Computed values

According to r2SCAN on HSE06 geometries, a N dopant on an O site paired with a Na dopant on a Mg site in MgO (charge -1, spin 1/2, about C4v symmetry, nucleus: Mg with 5 O at 2.09 to 2.14 Å and 1 N at 2.12 Å, 2.12 Å from the atom with the most spin, mean of 4 alike) (remark: the isotropic part lacks core polarization) has an isotropic ²⁵Mg hyperfine coupling a of 3.59 MHz and an axial ²⁵Mg hyperfine coupling b (A∥ = a + 2b) of -0.17 MHz.
According to r2SCAN on HSE06 geometries, a Mg dopant on an Al site paired with the H interstitial in theta-Al₂O₃ (charge +1, spin 1/2, on the Al site with 6 O at a mean 1.93 Å, about C1 symmetry, nucleus: Mg with 6 O at 1.94 to 2.17 Å, part of the defect, 2.11 Å from the atom with the most spin) (remark: HSE06, which gave the structure, may spread the hole too far; the isotropic part lacks core polarization) has an isotropic ²⁵Mg hyperfine coupling a of 1.79 MHz and an axial ²⁵Mg hyperfine coupling b (A∥ = a + 2b) of -0.15 MHz.